## bare, unpassivated (001) surface of the monoclinic polymorph of HfO2, O atom (bonded to H and O; donating an H bond to O) of intact adsorbed H2O2, coverage = 0.95/nm2
HSE06 ΔSCF on r2SCAN+rVV10 geometries results
remark: its lab check passed, but had no case like this; the surface is metastable, as it has a lower form; at best metastable, as a reacted form is lower; a bond of the surface opens; less sure, as electrons probably drifted into a level that the hole pulls down
O 1s BE (vs. E_vac of the adsorbate-free surface, one-point calibration to experiment): 539.53 eV
E_B(O 1s) − E_B(substrate O 1s): 3.49 eV

## Cu(111) clean surface, reaction Cl* + SiH3* → SiH3Cl (ligand's removal by a reducing agent's fragment; following SiH3Cl → SiH3* + Cl*; the grafted Si is bonded to three Cu of the surface), cell cross-section 0.88 nm² parallel to the surface
RPBE//r2SCAN+rVV10 results
remark: not checked against measurements; a higher saddle may lie on the way; a lower path may exist
energetic span of the reaction path, desorption included (largest rise from any state to a later one): 0.91 eV